First-principles data

rev-vdW-DF2 predicts that the (100) surface of HfTaSi in P4/nmm (5.7 Å film) (remark: doubtful: it includes the strain energy of another functional's geometry) has a surface energy of 2.69 J/m².
SevenNet-l3i5 (machine-learned potential) predicts that Sr4Ca3Zn2 in C2/m (remark: doubtful: it relaxed to a cell whose proportions differ from the given one's by over 8%) has a bulk modulus of 12 GPa.
HSE predicts that a neutral O interstitial defect (Oᵢ) in monoclinic Sc₃InAl₃N₇ in No. 8 (42-atom cell, from the pure elements) (remark: doubtful: it includes the strain energy of another functional's geometry) has a formation energy of 0.21 eV.
r²SCAN predicts that monoclinic ordered Ga₀.₇₅Al₀.₂₅P₀.₆₂₅As₀.₃₇₅ in No. 6 has a lattice constant a of 6.761 Å, a lattice constant b of 3.904 Å and a lattice constant c of 12.86 Å.
HSE12s+SOC gives Si4CGe3 in I-42m a calculated band gap of 0.74 eV.
DSH gives a P dopant on a N site (P_N) in cubic NaBa₄B₃N₆ in No. 229 (1 in 12) a calculated widest gap near the Fermi level of 3.992 eV and a calculated gap between filled and empty levels of 3.992 eV.
HSE gives hexagonal Na₂AgAuTe₂(112̄0) surface in No. 187 (4.7 Å film) (remark: doubtful: it includes the strain energy of another functional's geometry) a surface energy of 0.32 J/m².
HSE predicts that a neutral missing C atom (Va_C) in trigonal V₂W₃CN₄ in No. 156 (40-atom cell, from the pure elements) (remark: doubtful: it includes the strain energy of another functional's geometry) has a formation energy of 2.69 eV.
rVV10 predicts that a nanosheet of monoclinic PbCdI₄ in No. 12 (1 layer) has a hole mass (harmonic mean over directions) of 0.796 m_e.
r²SCAN gives a Hf dopant on a Mo site (Hf_Mo) (8-fold site) in rhombohedral Mo₆Cr₇ in No. 166 (1 in 24) a lattice constant a of 4.813 Å, a lattice constant c of 26.38 Å, a mean distance from the doped site to its 8 nearest neighbours of 2.748 Å and a change in volume per atom of 0.722 %.
GGA-PBEsol gives a Mn dopant on a Fe site (Mn_Fe) (site 2 of 2) in angelellite (Fe₄As₂O₁₁) (1 in 8) (remark: not the ground state) a substitution energy of -1.55 eV.
SOGGA predicts that orthorhombic MoPt₂Ge₃(010) surface in No. 26 (9.3 Å film) has a calculated band gap of 0.00 eV.
GGA-PBEsol predicts that a neutral Mn vacancy in Mo4MnB2Si in Fmmm (32-atom cell) (remark: not the ground state) has a density of states within about 0.4 eV of the Fermi level of 0.617 states/eV per atom, a spin polarisation near the Fermi level of 13.55 %, a net spin moment of the cell of 6.233 μB and a largest spin moment on one atom of 1.942 μB.
DFT-LDA gives monoclinic CdMg₃Zn₂Te₆ in No. 8 (remark: doubtful: it includes the strain energy of another functional's geometry) a formation energy of -0.58 eV per atom.
HISS predicts that cubic Nb₄SbSe₈(001) surface in No. 216 (10.6 Å film) has a density of states within about 0.2 eV of the Fermi level of 0.247 states/eV per atom.
GGA-PBEsol predicts that tetragonal WMo₂Co₂(100) surface in No. 107 (10.8 Å film) has a density of states within about 0.2 eV of the Fermi level of 1.099 states/eV per atom, a spin polarisation near the Fermi level of -20.00 % and a largest spin moment on one atom of 0.924 μB.
r²SCAN gives a neutral missing Cr atom (v_Cr) (8-fold site) in tetragonal Cr₃Al₄ in No. 139 (35-atom cell) a mean outward shift of the defect site's first shell of neighbours of -0.127 Å and a largest shift of a host atom of 0.128 Å.
r2SCAN+rVV10 predicts that monoclinic VB₃(001) surface in No. 12 (5.5 Å film) has a work function of 4.47 eV.
HSE gives a film with its surfaces parallel to the (110) planes of Y₂RuCo (about 7 Å thick) a net magnetic moment of 0.41 μB per atom.
WC gives a (110) film of TiRu2Ge (about 8 Å thick, with Si for the outermost Ge) a work function of 4.33 eV.
SG4 gives BaIn in Cmcm a density of states within about 0.2 eV of the Fermi level of 0.416 states/eV per atom.
DFT-LDA predicts that rhombohedral CdZn₂S₂Se(112̄0) surface in No. 160 (9.8 Å film) (remark: doubtful: it includes the strain energy of another functional's geometry) has a surface energy of 0.40 J/m².
GGA-PBEsol gives a neutral O interstitial defect (Oᵢ) in monoclinic RuCuZn₂ in No. 12 (36-atom cell, from the pure elements) a formation energy of -0.24 eV.
r2SCAN+D3(BJ) predicts that an As dopant on a S site (As_S) (site 1 of 5) in monoclinic ordered Hf₀.₈Zr₀.₂S₂ in No. 12 (5% As) has a lattice constant a of 13.11 Å, a lattice constant b of 3.627 Å, a lattice constant c of 14.01 Å, a mean distance from the doped site to its 3 nearest neighbours of 2.678 Å and a change in volume per atom of -0.551 %.